formula	system	functional	remark	result
second intermediate in the aqueous cleavage of the Si-O bond of Si(OH)3-OAl(OH)3⁻ (a cluster model of a silicate of Al) by OH⁻	3 further explicit waters, etchant at 1 mol/L, associative path; at this point: adduct	ωB97M-V/SMD//B3LYP-D4	continuum solvation is poor at so high a charge	Si-O Wiberg bond order (bond to the leaving group) 0.39; intrinsic atomic orbital charge on the central Si 1.86 e; intrinsic atomic orbital charge on the leaving O -0.93 e
gaseous GaH3(NHMe2)	name: (dimethylamine)trihydridogallium	CCSD(T)//ωB97X-D3(BJ)	not checked against measurements; the ion is at best metastable	anion vertical detachment energy (the anion is in loosely held pieces) 1.16 eV